## CdAs2 [I4122], Ca incorporated on the Cd sublattice, 1 of 16 replaced
GGA-PBEsol results
substitution energy: -1.62 eV

## HfPtSi [Pnma], Bi incorporated on the Hf sublattice, 1 of 8 replaced
GGA-PBEsol results
substitution energy: 4.45 eV

## 3R-CuInO2, Zr incorporated on the Cu sublattice, 1 of 13 replaced
r2SCAN+D3(BJ)-ATM results
substitution energy: -0.76 eV

## TiTaN [P3m1], P incorporated on the N sublattice, 1 of 9 replaced
MACE-MPA-0 (machine-learned potential) results
substitution energy: 2.73 eV

## InNbO4 [P2/c], Al substituting for In, 1 in 4
MACE-MPA-0 (machine-learned potential) results
substitution energy: -2.77 eV

## Cu2Sb-type MnAlGe, Cu incorporated on the Mn sublattice, 1 of 8 replaced
GGA-PBEsol results
substitution energy: 0.56 eV

## NiAl [P-3m1], Ga incorporated on the Al sublattice (next to 9 Al and 3 Ni), 1 of 27 replaced
GGA-PBEsol results
substitution energy: 0.18 eV

## Pd9Cu2Bi [P4/mmm], Au incorporated on the Pd sublattice (site 2 of 4), 1 of 18 replaced
rev-vdW-DF2 results
remark: doubtful: it includes the strain energy of another functional's geometry
substitution energy: -0.11 eV

## MgPd4In3 [I4/mmm], Cd incorporated on the Mg sublattice, 1 of 4 replaced
MACE-MPA-0 (machine-learned potential) results
substitution energy: 0.78 eV

## ZnGeO3 [Pnma], Pb substituting for Ge, 1 in 8
r²SCAN results
substitution energy: 3.40 eV

## Cu, substitutional Sb, 1 of 27 replaced
PET-MAD-S 1.6 (machine-learned potential) results
substitution energy: 0.81 eV

## 2H-WTe2, Ca incorporated on the W sublattice, 1 of 8 replaced
r²SCAN results
remark: doubtful: it includes the strain energy of another functional's geometry
substitution energy: 0.02 eV